Simulation summary

| Crystal | Space group | System | Method | Result | expt. |
|---|---|---|---|---|---|
| In2PbZrO6 | R3 | on the lattice of Sc2PbZrO6 | HSE06 | calculated Eg^dir 4.185 eV; median optical transition energy E_med 8.331 eV | - |
| dibismuth tritelluride | R-3c, no. 167 | - | r2SCAN | calculated Eg^dir 0.859 eV | Bi2Te3 (R-3m): smallest direct gap = 0.18 eV |